gallium nitride GaN, osmium atom occupying a gallium lattice site (OsGa), charge 0, spin 1/2, about Cs symmetry, nucleus: Os with 4 N at 1.98 to 2.07 Å, part of the defect and with the most spin / HSE06 hybrid DFT (remark: transition-metal guests' couplings missed their lab check; much of the isotropic part may be the PAW potential's error; the PAW potential made test molecules' isotropic parts too large; the orbital term is left out, and may be large; the isotropic part lacks core polarization; in a test radical the isotropic part was over 25% off the all-electron value) / ¹⁸⁹Os isotropic hyperfine coupling constant 11.4 MHz
β-Si3N4, osmium atom occupying a silicon lattice site (OsSi), charge -1, spin 1/2, about Cs symmetry, nucleus: Os with 5 N at 1.89 to 2.46 Å, part of the defect and with the most spin / DD-PBE0 on HSE06 geometries (remark: transition-metal guests' couplings missed their lab check; much of the isotropic part may be the PAW potential's error; the PAW potential made test molecules' isotropic parts too large; the orbital term is left out, and may be large; the isotropic part lacks core polarization) / ¹⁸⁹Os isotropic hyperfine coupling constant -171 MHz